Calculated properties

crystal, symmetry, functional, result
tetragonal rhodium copper zinc antimonide RhCuZn2Sb2, I-42d, r2SCAN+rVV10, net magnetic moment μ 0.00 μB/atom
monoclinic Mo8O48Rb8Sb6TeW, C2, DFT-r2SCAN, formation enthalpy -1.98 eV atom⁻¹
rhombohedral nickel molybdenum oxide NiMoO4, R-3, r2SCAN+U+rVV10, calculated density 4.58 g/cc
monoclinic copper titanium selenide CuTiSe2, Pm, optB86b-vdW, net magnetic moment μ 0.24 μB/atom